According to PBEsol, Al2ZnSnN4 (Pm, No. 6) has a harmonic mean of the directional hole effective masses of 0.493 m_0, a Hill shear modulus of 86.31 GPa, a modulus of elasticity (Hill average) of 221.8 GPa, a VRH Poisson's ratio of 0.285 and a longitudinal wave velocity of the polycrystalline aggregate of 7.483 km/s.

At the PBEsol+DMFT level, PdNi5Te6Se2 (R3m, No. 160) shows a computed Eg of 0.00 eV.